Within PBEsol, FeCo6Ga3 (010) in P2_1/m, monoclinic (8.0 Å thick layer) is found to have a computed band gap of 0.00 eV.
InAl5SbAs5 in Pm was studied in HSE06@PBE, where its computed band gap equals 1.59 eV.
A Cd substitutional on Au (CdAu) in LaYAuSi3 in Fmmm, orthorhombic (1 out of 4) was studied in PBEsol, where its substitution energy equals 1.63 eV.
The (110) surface of Pt2Pd in I4/mmm (9.8 Å film) was studied in HSE06, where its work function equals 5.53 eV.
A neutral native P interstitial (P_i) in TaNb5AsP5 in P1, triclinic (supercell size: 48 atoms, reference: pure elements) was studied in r2SCAN+D3(BJ)-ATM (remark: doubtful), where its formation energy equals 3.14 eV.
Within SCAN+rVV10, a neutral native Sr interstitial (Sr_i) in SrRhAs in P6_3/mmc, hexagonal (supercell size: 24 atoms, reference: pure elements) (remark: doubtful: it includes the strain energy of another functional's geometry) is found to have a formation energy of 2.89 eV.
A neutral missing Ag atom (VAg) in Au5Ag in Amm2, orthorhombic (36-atom simulation cell) was studied in HSE06, where its density of states within about 0.4 eV of the Fermi level equals 0.264 states/eV per atom.
Within optB88-vdW, a freestanding sheet of Ta3TeI7 in P6_3mc, hexagonal (layer number N = 1) (remark: doubtful) is found to have a mean electron effective mass of 1.88 m_e.